Calculated properties

Si [Fd-3m], interstitial Mg at the perfect 60° dislocation, Burgers vector 1/2⟨110⟩, line along ⟨110⟩, glide plane (111), core structure: glide set, with a 5/7 ring and its core atoms paired along the line, one defect per 15.4 Å of line by dielectric-dependent r²SCAN hybrid on r²SCAN geometries (remark: the same calculation in r2SCAN missed its lab check) => segregation energy from the bulk (charge state +2) to the dislocation core (charge state 0), Fermi level at mid-gap, sign chosen so that positive means attraction 1.38 eV
amorphous In<sub>2</sub>O<sub>3</sub>, In atom (bonded to 6 O; 2.57 Å from the defect) at an O vacancy (charge +2; the missing O was bonded to 4 In; nearest metals In at 2.1 Å, In at 2.3 Å, In at 2.6 Å, In at 2.7 Å and In at 3.3 Å) by r2SCAN (remark: such values missed their lab check, which had only other elements; a learned potential made the glass) => ¹¹⁵In C_Q 282 MHz, EFG asymmetry parameter η 0.59
one zirconium atom incorporated on the silicon sublattice of CoSi<sub>2</sub> at 1.9 Å below the Co/Si-terminated (110) face by RPBE on rescaled rev-vdW-DF2 geometries (remark: the same calculation in rev-vdW-DF2 missed its lab check on pure metals) => substitutional energy of Zr at the Si site (μ_Zr and μ_Si from the pure solids) 0.29 eV, seg. energy (ref. like site at depth 3.8 Å, negative favors this site) -0.12 eV
bare Mo(110), O atom (bonded to C and Hf) of intact adsorbed Hf(OEt)4, coverage 0.65 per nm² by RPBE ΔSCF on r²SCAN+rVV10 geometries (remark: not checked against measurements) => core-level O 1s binding-energy shift (relative to O bonded to C and Hf in gaseous Hf(OEt)4, a mean over 4 such atoms, after adding the adsorbate-free surface's work function) -0.69 eV
reaction Al(CH3)* → Al* + CH3* on Al/Rh-terminated RhAl(110) precovered with 4.0 Cl per nm², 1.01 nm² cell by rev-vdW-DF2 (remark: this method missed its lab check on clean surfaces' barriers; the barrier may be too high, as the path starts above the reactants' lowest state) => activation energy from the adsorbed reactant 1.77 eV, coverage-induced shift of the transition-state energy from its clean-surface value, both relative to the gas phase 0.39 eV
WCl<sub>5</sub> adsorbed on monolayer WS<sub>2</sub> (freestanding), coverage 0.72 per nm², intact by RPBE-D3//r²SCAN+rVV10 (remark: not checked against measurements) => adsorption energy, negative when adsorption is favourable -0.57 eV
a free-standing (101) film of 6 cation layers cut from anatase (I41/amd) TiO2, 2×1 cell, bare, doped with 2 Gd for Ti and 1 O vacancy per 39 Å² cell, dopants in the second cation layer by PBEsol on r²SCAN+rVV10 geometries (remark: the same calculation in r2SCAN+rVV10 missed its lab check) => dopant segregation energy relative to the middle of the slab (negative = favorable) -0.181 eV per Gd
elementary step CoH(PF<sub>3</sub>)<sub>4</sub>* + * → CoH(PF<sub>3</sub>)<sub>3</sub>* + PF<sub>3</sub>* on Co(0001) by rev-vdW-DF2 (remark: it probably has a faster way to split; the saddle is mainly another motion than the bond's breaking) => d(Co–P) at the transition state for the bond being cleaved 2.08 Å, modulus of the imaginary harmonic frequency of the transition structure on a rigid slab 27 cm^-1, q<sub>Bader</sub>(ads) at the TS -0.20 e, ZPE correction to the forward barrier -0.08 eV
HfF4(-111), ligand transfer F* + Hacac → acac* + HF, which hands acac to a top Hf atom (originally bonded to 6 F), 1.78 nm² cell by transition-state theory on rev-vdW-DF2//r²SCAN+rVV10 (remark: r2SCAN+rVV10 missed its lab check on barriers) => log10 of the rate constant (s⁻¹) from the adsorbed state at 150 °C 2.8, log10 of the rate constant (s⁻¹) from the adsorbed state at 250 °C 4.6, log10 of the rate constant (s⁻¹) from the adsorbed state at 350 °C 5.8
Al(CH3)2Cl adsorbed on Al-terminated RuAl(100) precovered with 5.6 Cl per nm², 1.07 nm² cell by rev-vdW-DF2 (remark: this method missed its lab check on clean surfaces; the search may have missed a lower arrangement of the layer) => surface binding energy of the adsorbate, E<sub>b</sub> (negative if bound) -1.74 eV, change in adsorption energy relative to the clean surface (positive = weaker binding) 0.03 eV
clean Si<sub>0.25</sub>Ge<sub>0.75</sub>(001)-2×1, band of the Si-C stretch of CH3 bonded to Si (mixed with the wag of SiH2 bonded to C and Si; one mode per cell) at the reacting site after the step SiH3CH3(g) → SiH2CH3* + H* (at the two atoms of one dimer (bare Si and bare Si)), 2.5 nm² cell by PBEsol (remark: not checked against measurements; the product may have lower forms) => IR intensity per cell with the field normal to the surface 9.0 km/mol
4H-SiC, Zn<sub>Si</sub> defect, on the hexagonal site of Si, net spin 3 μB at charge +1 and 2 μB at charge 0 by HISS (remark: the spin is unsure; this method missed its lab check) => E(0/+) - E<sub>VBM</sub> 0.41 eV, E<sub>CBM</sub> - E(0/+) 3.27 eV
the reactant complex of the gas-phase abstraction MoHCp(CO)3 + O → MoCp(CO)3 + OH, triplet by ωB97X-D3(BJ) => scissile Mo–H bond distance 1.72 Å, MBO(Mo–H) for the bond broken during the reaction 0.88, O–H separation for the bond created by the reaction 2.63 Å, MBO of the O–H bond that forms in the reaction 0.03
Ru in place of one Si atom 2.6 Å below the Si/Ti-terminated Ti5Si3(0001) surface by r²SCAN+rVV10 on rescaled rev-vdW-DF2 geometries (remark: the same calculation in rev-vdW-DF2 missed its lab check on pure metals; the slab may have a lower magnetic state; run without spin, though it may be magnetic) => substitutional energy of Ru at the Si site (μ_Ru and μ_Si from the pure solids) 1.38 eV
a free-standing (111) film of 6 cation layers cut from polar orthorhombic (Pca21) HfO2, polar axis c, 1×2 cell, with 2 × (OH⁻ added on the positive face and H⁺ added on the negative face), doped with 2 La for Hf and 1 O vacancy per 90 Å² cell, dopants in the outermost cation layer at the polarization's negative face by r²SCAN on r²SCAN+rVV10 geometries (remark: not checked against measurements; includes a lasting rearrangement of the host; sensitive to the arrangement of H) => doping-induced change in the vacuum level difference (positive polar surface minus negative polar surface) 0.60 eV
CH3 adsorbed on Si-terminated NbSi2(10-12) precovered with 7.8 CH3O per nm², 1.53 nm² cell by RPBE//rev-vdW-DF2 (remark: the same calculation in rev-vdW-DF2 missed its lab check on clean surfaces; the surface itself rearranges; the layer rearranges into a higher form than its reference, and a lower one may exist) => surface binding energy of the adsorbate, E<sub>b</sub> (negative if bound) -0.86 eV, change in adsorption energy relative to the clean surface (positive = weaker binding) 1.17 eV